Task: estimate the r2SCAN result for AgCa2Pd2 (Immm).
Answer: ε1 at 633 nm -1.5 and imaginary part of the dielectric function at 633 nm 11

Task: estimate the r2SCAN result for Ca2Zn3Ga5 (Ibam).
Answer: ε1 at 633 nm -1.6 and imaginary part of the dielectric function at 633 nm 29

Q: What does r2SCAN give for BaInPd2 (R-3m)?
A: The ε1 at 633 nm is -2.0 and the imaginary part of the dielectric function at 633 nm is 7.3.

Task: estimate the r2SCAN result for RhRu2 (C2/m).
Answer: ε1 at 633 nm -6.9 and imaginary part of the dielectric function at 633 nm 52

Q: What does r2SCAN give for CuAu4Al (Cmmm)?
A: The ε1 at 633 nm is -16 and the imaginary part of the dielectric function at 633 nm is 6.4.

Task: estimate the r2SCAN+U result for Ba2O5Ti2 (Pmmm).
Answer: ε1 at 633 nm 3.7 and imaginary part of the dielectric function at 633 nm 0.88

Task: estimate the r2SCAN+rVV10 result for Bi2LaPd (I4/mmm).
Answer: ε1 at 633 nm -1.7 and imaginary part of the dielectric function at 633 nm 16

Task: estimate the r2SCAN result for Al4CuZr2 (Cmcm).
Answer: ε1 at 633 nm 7.0 and imaginary part of the dielectric function at 633 nm 22